formula & symmetry & method & depth of the polar well [meV per atom] & barrier to reversing the polarisation [meV per atom] \\
\hline
Mo1 O33 Ta12 & C2, #5 & r2SCAN, an upper bound & 84.8 & 84.8 \\